Calculated properties

At the DFT-HSE06 level, triclinic niobium molybdenum oxide (Nb2MoO8) (#1) shows a volume of 14.0 Å³/atom. According to DFT-r2SCAN, cubic nickel zinc boride (Ni3ZnB) (#221) has a volume of 10.7 Å³/atom. At the r²SCAN+rVV10 level, tetragonal neodymium iron silicide (NdFeSi) (#129) shows a density of 6.50 g/cm³, an energy above competing phases of 73 meV/atom and a states at Fermi level of 0.68 per eV per atom. According to r²SCAN+rVV10, CdAl2GeAs4 (I-4) has a net moment of 0.00 μB/atom. According to DFT-r2SCAN, the (110) facet of orthorhombic beryllium aluminum tin nitride (BeAl2SnN4) (#26) (remark: may be polar) has a surface energy of 2.19 J/m2. In experiments on Sr2PdO3 (Immm), the density is 6.06 g/cm³ (X-ray density, X-ray powder diffraction). At the r²SCAN+rVV10 level, orthorhombic strontium palladium oxide (Sr2PdO3) (#25) shows a density of 6.07 g/cm³, an energy above competing phases of 47 meV/atom and a cohesive energy of 5.11 eV/atom. At the r²SCAN+rVV10 level, triclinic Si20S39 (#1) shows an electron self-trapping energy of 0.32 eV and a depth of the self-trapped electron's level of 1.36 eV. According to DFT-r2SCAN, ZrTi3O8 (C2/c) has a volume of 12.1 Å³/atom. At the DFT-r2SCAN level, B2 TiTc shows a bulk modulus of 217 GPa. According to HSE06 with spin-orbit coupling where it matters, at 300 K, barite-type strontium sulfate (carriers: electrons) has a density-of-states mass of the electrons in HSE06 of 0.48 mₑ. According to DFT-HSE06, triclinic GdSb18As5S36 (#1) has a calculated band gap of 1.91 eV. According to r²SCAN+rVV10, trigonal barium tungsten oxide (BaW2O7) (#147) has a net moment of 0.00 μB/atom. At the DFT-r2SCAN level, KCaInI4 (Pnma) shows a density of 3.89 g/cm³ and a cohesive energy of 2.90 eV/atom. At the r²SCAN+U+rVV10 level, Ni(NO3)2 (P21/c) shows a largest atomic moment of 1.71 μB, a magnetisation of 0.00 T and a lead of parallel spins over the best other order of -1 meV per magnetic atom. At the DFT-r2SCAN level, the (01-2) surface of MnSn2O5 (P-1) shows an ionization energy of 5.48 eV. At the DFT-r2SCAN level, orthorhombic CaTh(PO4)2 (calcium thorium phosphate) (#59) shows a shear modulus of 46 GPa and a Young's modulus of 121 GPa.